- Mg substituting for Al at the Σ3 (111)[1-10] symmetric tilt grain boundary in CsCl-type NiAl, solute coverage of 1.76 nm⁻²: DFT-PBEsol (remark: not checked against measurements) E_seg (best site, relative to the matching site in bulk NiAl, negative if bound) -0.31 eV